First-principles data

As2Ge2Te5 (space group P-3m1, no. 164), electrons by r²SCAN+SOC (remark: The undoped crystal's own electrons and holes change the coefficient by 10 μV/K or more up to 10¹⁸ per cm³ at 300 K, up to 10¹⁹ at 600 K and up to 10²⁰ at 900 K, and the second set's often at heavier doping and lower temperature too. Those values, of which some even have their sign reversed, hang on the gap, and on giving electrons and holes the same relaxation time. r2SCAN usually makes a gap too narrow. HSE06 gives these bands a gap of 0.37 eV) => maximum power factor divided by relaxation time at 300 K with a Seebeck coefficient magnitude of at least 100 μV/K 13 ×10¹⁰ W/(m K² s)
BaO6Si2Sn (space group Cmcm, no. 63), holes by HSE06+SOC (remark: The holes are so heavy that they may hop rather than move in bands, which the calculation assumes) => max. power factor/τ (T = 300 K) 11 ×10¹⁰ W/(m K² s), max. power factor/τ (T = 600 K) 20 ×10¹⁰ W/(m K² s), max. power factor/τ (T = 900 K) 25 ×10¹⁰ W/(m K² s)
CdCl5Cs3 (space group I4/mcm, no. 140), holes by r²SCAN+SOC (remark: The holes are so heavy that they may hop rather than move in bands, which the calculation assumes) => max. power factor/τ (T = 300 K) 13 ×10¹⁰ W/(m K² s), max. power factor/τ (T = 600 K) 11 ×10¹⁰ W/(m K² s), max. power factor/τ (T = 900 K) 9.6 ×10¹⁰ W/(m K² s)
anti-Ruddlesden–Popper As2Ca4O, holes by r²SCAN+SOC => maximum power factor divided by relaxation time at 600 K with a Seebeck coefficient magnitude of at least 100 μV/K 19 ×10¹⁰ W/(m K² s)
BaMg5Sb4 (space group P-3m1, no. 164), electrons by HSE06+SOC => max. power factor/τ (T = 300 K) 12 ×10¹⁰ W/(m K² s), max. power factor/τ (T = 600 K) 31 ×10¹⁰ W/(m K² s), max. power factor/τ (T = 900 K) 50 ×10¹⁰ W/(m K² s)
Mg2ZnS3 (space group Cc), electrons by HSE06+SOC => maximum power factor divided by relaxation time at 600 K with a Seebeck coefficient magnitude of at least 100 μV/K 5.7 ×10¹⁰ W/(m K² s), maximum power factor divided by relaxation time at 900 K with a Seebeck coefficient magnitude of at least 100 μV/K 12 ×10¹⁰ W/(m K² s)
BeMgTe2 (space group P-4m2, no. 115), electrons by r²SCAN+SOC => max. power factor/τ (T = 300 K) 12 ×10¹⁰ W/(m K² s), max. power factor/τ (T = 600 K) 33 ×10¹⁰ W/(m K² s), max. power factor/τ (T = 900 K) 73 ×10¹⁰ W/(m K² s)
AsCuGa2Se2 (space group I-4m2, no. 119), holes by r²SCAN+SOC (remark: The undoped crystal's own electrons and holes change the coefficient by 10 μV/K or more up to 10¹⁸ per cm³ at 300 K, up to 10¹⁹ at 600 K and up to 10²⁰ at 900 K, and the second set's often at heavier doping and lower temperature too. Those values, of which some even have their sign reversed, hang on the gap, and on giving electrons and holes the same relaxation time. r2SCAN usually makes a gap too narrow. HSE06 gives these bands a gap of 0.82 eV) => max. power factor/τ (T = 300 K) 11 ×10¹⁰ W/(m K² s), max. power factor/τ (T = 600 K) 35 ×10¹⁰ W/(m K² s), max. power factor/τ (T = 900 K) 59 ×10¹⁰ W/(m K² s)
cobalt sulfarsenide (CoAsS) (space group P2_13, no. 198), electrons by r²SCAN+SOC (remark: The undoped crystal's own electrons and holes change the coefficient by 10 μV/K or more up to 10¹⁹ per cm³ at 900 K, and the second set's often at heavier doping and lower temperature too. Those values hang on the gap, and on giving electrons and holes the same relaxation time. r2SCAN usually makes a gap too narrow. HSE06 gives these bands a gap of 1.72 eV) => max. power factor/τ (T = 300 K) 24 ×10¹⁰ W/(m K² s), max. power factor/τ (T = 600 K) 57 ×10¹⁰ W/(m K² s), max. power factor/τ (T = 900 K) 80 ×10¹⁰ W/(m K² s)
orthorhombic dicalcium germanide, electrons by HSE06+SOC => maximum power factor divided by relaxation time at 300 K with a Seebeck coefficient magnitude of at least 100 μV/K 4.4 ×10¹⁰ W/(m K² s)
C2O6SrZn (space group R-3, no. 148), electrons by r²SCAN+SOC => max. power factor/τ (T = 300 K) 4.6 ×10¹⁰ W/(m K² s), max. power factor/τ (T = 600 K) 13 ×10¹⁰ W/(m K² s), max. power factor/τ (T = 900 K) 22 ×10¹⁰ W/(m K² s)
γ′-GaSe (space group R-3m), holes by HSE06+SOC => max. power factor/τ (T = 300 K) 5.0 ×10¹⁰ W/(m K² s), max. power factor/τ (T = 600 K) 13 ×10¹⁰ W/(m K² s), max. power factor/τ (T = 900 K) 22 ×10¹⁰ W/(m K² s)